Computed values

(100)-oriented orthorhombic Si$_2$N$_2$O surface (Cmc2$_1$), sinoite structure, axes c < b < a, 17.8 Å slab, relaxed in the 1×1 cell, a cut that shares one atomic plane's atoms between the two sides, with O outermost on both sides by DFT-r2SCAN (remark: may depend on the slab's thickness; the clean faces are a reconstruction, which may need heat to form; the slab may have begun to change phase, so it may depend on the thickness; may be a surface state) → depth of the highest filled level below the vacuum level 7.08 eV